First-principles data

* ordered MoS1.5Te0.5 (P3m1), V_Mo^{0} (next to 3 S and 3 Te), periodic cell with 24 atoms: RPBE+U (remark: doubtful: the moment doesn't fit the electron count, so bands are partly filled on this k-mesh) net spin moment of the cell 0.751 μB, largest spin moment on one atom 0.102 μB
* ordered AlP0.5As0.5 (R3m), Al_As^{0}, +1.2% equibiaxial strain in (0001) ∥ cubic {111}, supercell size: 28 atoms: DFT (PBE) net spin moment of the cell 2 μB, largest spin moment on one atom 0.208 μB
* willemite-II Si3N4 (I-43d), neutral Si vacancy, 28-atom cell: DFT (PBEsol) net spin moment of the cell 4 μB, largest spin moment on one atom 0.615 μB
* ordered Mg0.5Zn0.5F2 (Cmmm), H_i^{0}, 24-atom simulation cell, -2% equibiaxial strain parallel to (001), a {001} plane of the underlying tetragonal lattice: DFT-LDA net spin moment of the cell 1 μB, largest spin moment on one atom 0.540 μB
* CuBiSCl2 (Cmcm), Zr substituting for Bi, 16.7% Zr: r2SCAN+D3(BJ) net spin moment of the cell 1 μB, largest spin moment on one atom 0.630 μB
* Na6S2O8FCl (Fm-3m), Pb substituting for Na, 1 in 12: PBE+D3(BJ) (remark: doubtful) net spin moment of the cell 0.999 μB, largest spin moment on one atom 0.466 μB
* BST50 (P4mm), V_O^{0} (site 4 of 4), periodic cell with 30 atoms: DFT (PBE) (remark: doubtful: the moment doesn't fit the electron count, so bands are partly filled on this k-mesh) net spin moment of the cell 1.135 μB, largest spin moment on one atom 0.137 μB
* wurtzite boron arsenide (P63mc), V_B^{0}, periodic cell with 36 atoms: r2SCAN+D3(BJ) (remark: doubtful) net spin moment of the cell 1.065 μB
* AlIn2N3 (P3m1), V_In^{0} (site 1 of 2), periodic cell with 24 atoms: r2SCAN meta-GGA net spin moment of the cell 3 μB
* InGaSeTe, neutral Ga-on-Te antisite in a sheet, 36-atom cell: DFT (PBE) net spin moment of the cell 1 μB, largest spin moment on one atom 0.103 μB
* orthorhombic CrVO4 (Cmcm), Hf substituting for V, 25% Hf: r2SCAN meta-GGA net spin moment of the cell 11 μB, largest spin moment on one atom 2.727 μB
* ReO3-type aluminum fluoride, Li_i^{0}, periodic cell with 32 atoms: mBJ (remark: doubtful) net spin moment of the cell 0.407 μB, largest spin moment on one atom 0.014 μB
* bismuth tellurochloride (P63mc), Se_Cl, site fraction 1/8: optB88-vdW (remark: doubtful: the moment doesn't fit the electron count, so bands are partly filled on this k-mesh) net spin moment of the cell 0.810 μB, largest spin moment on one atom 0.280 μB
* hafnium silicate (Cmmm), P_O (next to 1 Si), with 25% phosphorus: DFT (PBEsol) (remark: doubtful: the moment doesn't fit the electron count, so bands are partly filled on this k-mesh) net spin moment of the cell 0.860 μB, largest spin moment on one atom 0.322 μB
* tin dioxide (I-42d), V_Sn^{0}, periodic cell with 24 atoms: r2SCAN meta-GGA net spin moment of the cell 4 μB
* stishovite (silica), N_O, site fraction 1/16: PBE+D3 net spin moment of the cell 1 μB, largest spin moment on one atom 0.683 μB
* HfZr2TiO8 (I-42m), neutral Zr vacancy, 24-atom cell: r2SCAN meta-GGA net spin moment of the cell 2 μB, largest spin moment on one atom 0.672 μB
* thortveitite (scandium disilicate), Sb_Si, site fraction 1/6: RPBE net spin moment of the cell 1 μB, largest spin moment on one atom 0.184 μB
* TiZrBa2O6 (Fm-3m), Nb_Ti, site fraction 1/4: DFT (PBEsol) (remark: doubtful) net spin moment of the cell 0.294 μB, largest spin moment on one atom 0.050 μB
* scandium aluminate (R32), Ti_Sc, site fraction 1/8: r2SCAN meta-GGA net spin moment of the cell 1 μB, largest spin moment on one atom 0.761 μB
* lithium chloride (R-3m), S_Cl, 6.25% S-doped, under +1% (111) epitaxial strain: SCAN net spin moment of the cell 1 μB, largest spin moment on one atom 0.435 μB
* Be2KBO3F2 (R32), As_O, site fraction 1/12: TPSS net spin moment of the cell 1 μB, largest spin moment on one atom 0.379 μB
* InAl3O6 (R3), neutral Al vacancy (site 2 of 3), 40-atom cell: DFT (PBEsol) net spin moment of the cell 3 μB, largest spin moment on one atom 0.302 μB
* Li2RbH3 (P-3m1), Mg_Li, site fraction 1/8: RPBE (remark: doubtful) net spin moment of the cell 0.209 μB, largest spin moment on one atom 0.011 μB